Computed values

ωB97M-V/SMD//B3LYP-D4 run on OH⁻-mediated Si–O bond scission in the SiO2 model cluster Si(OH)3-OSiF3 in water, 3 further explicit waters, etchant at 1 mol/L, associative path (remark: this method missed its lab check) finished: Gibbs energy barrier at 25 °C (largest rise from the reactants or any minimum reached first) = 52.3 kJ/mol, log10 of the Eyring rate per bond in s⁻¹ (25 °C, 1 mol/L of etchant) = 3.6, log10 of the second-order Eyring rate constant per bond in L mol⁻¹ s⁻¹ (25 °C, dilute limit) = 8.2
r²SCAN ΔSCF on HSE06 geometries run on Al2O3 on InGa3Zn2O8 (both amorphous), O atom (bonded to 3 Al at 1.75 to 1.97 Å; 5.6 Å into the amorphous Al2O3 from the interface) in a stack (remark: atoms' shifts narrowly missed their lab check; one small model of the interface; includes this model's interface dipole) finished: core-level O 1s binding-energy shift (relative to the mean line inside the amorphous InGa3Zn2O8) = 0.22 eV
detailed balance with unit sticking on r²SCAN+rVV10//rev-vdW-DF2 run on NHNH_ads on copper (111) (remark: the same calculation in rev-vdW-DF2 missed its lab check on binding energies) finished: log10 of the desorption rate constant in s⁻¹ (200 °C) = 3.1, log10 of the desorption rate constant in s⁻¹ (300 °C) = 5.4, log10 of the desorption rate constant in s⁻¹ (400 °C) = 7.0
DFT (r2SCAN) run on Si, substitutional Ru dopant (Ru_Si), neutral finished: distance from Ru to Si (the 4 nearest Si) = 2.32 Å, stretching force constant between Ru and Si (the 4 nearest Si) = 10.1 eV/Å²
optB88-vdW//rev-vdW-DF2 run on N2H4 adsorbed on Ru(0001) precovered with 5.9 O per nm², 1.02 nm² cell (remark: the same calculation in rev-vdW-DF2 missed its lab check on clean surfaces) finished: adsorption energy (negative if bound) = -1.75 eV, change in adsorption energy from the clean surface (positive if weaker) = -0.07 eV
r²SCAN+rVV10 on rescaled r²SCAN geometries run on TiSi (space group Pnma), V_Ti–H complex (remark: not checked against measurements) finished: log10 of the vacancies per host atom needed to trap half of the H (100 °C) = -4.2, log10 of the vacancies per host atom needed to trap half of the H (400 °C) = -2.5, log10 of the vacancies per host atom needed to trap half of the H (800 °C) = -1.7
PBE0-D3(BJ)/SMD//B3LYP-D4 with no outer waters and a literature proton hydration energy run on aqueous-phase reaction GeCl3(OH) + H2O → GeCl3(OH)2⁻ + H⁺ (remark: the same calculation in ωB97M-V/SMD missed its lab check; the method's mean absolute error on like measurements is 4.1 log units) finished: pKa at 25 °C = 1.3
r²SCAN+rVV10 on r²SCAN geometries run on an extra Ru atom in amorphous SiOCN with 11% H, charge +1, Fermi level at mid-gap, mean over cells' lowest sites (remark: not checked against measurements; the glass is a bond-switching model) finished: solution energy (against bulk Ru) = 4.12 eV, solution energy (against a free Ru atom) = -2.55 eV
hybrid DFT (HSE06) run on Mg on In's site with added H near the interface of amorphous HfO2 on amorphous In3GaZn2O8, 3.2 Å into the amorphous In3GaZn2O8 from interface 1 (remark: one site in one model; not checked against measurements) finished: binding energy (positive if bound) relative to a free H atom (charge 0 before and after) = 4.57 eV, binding energy (positive if bound) relative to a free H atom (Fermi level at the VBM of amorphous In3GaZn2O8) = 4.72 eV, binding energy (positive if bound) relative to a free H atom (Fermi level at mid-gap of amorphous In3GaZn2O8) = 4.15 eV, binding energy (positive if bound) relative to a free H atom (Fermi level at the CBM of amorphous In3GaZn2O8) = 3.02 eV
DFT-PBEsol run on Cu_3 on single-layer MoSe2, unreacted with the surface (remark: the same calculation in r2SCAN+rVV10 missed its lab check) finished: energy of the heaped or upright form less the flat-lying form = -0.39 eV
DFT (r2SCAN) run on amorphous In-Ga-Zn-O (In:Ga:Zn = 1:3:2), H atom (neighbours Zn at 1.80 Å (which has 3 O); nearest O at 2.08 and 2.75 Å) with the most spin in its sphere at an O vacancy holding two H (charge +1; as two H on metals; the missing O was bonded to 1 In, 1 Ga and 2 Zn; nearest metals Ga at 1.7 Å, Zn at 1.9 Å, Zn at 2.3 Å, In at 2.8 Å and Zn at 3.5 Å) (remark: a learned potential made the glass; this form is never the stable one in HSE06) finished: isotropic ¹H hyperfine coupling = 1093 MHz, principal ¹H hyperfine value (smallest in size) = 1088 MHz, principal ¹H hyperfine value (middle in size) = 1093 MHz, principal ¹H hyperfine value (largest in size) = 1098 MHz
transition-state theory on rev-vdW-DF2//r²SCAN+rVV10 run on amorphous HfO2 with 6.7 OH/nm², reaction C2H5* → C2H4 + H* at a full inhibitor layer of iodoethane (bound by EtI → C2H5* + I*; 1.7 per nm²), 1.19 nm² cell (remark: r2SCAN+rVV10 missed its lab check on layers' densities and losses; one patch of a glass that a learned potential made) finished: log10 of the net rate per site in s⁻¹, ignoring competing reactions (150 °C) = -8.7, log10 of the net rate per site in s⁻¹, ignoring competing reactions (250 °C) = -4.6, log10 of the net rate per site in s⁻¹, ignoring competing reactions (350 °C) = -1.7, log10 of the net rate per site in s⁻¹, ignoring competing reactions (450 °C) = 0.3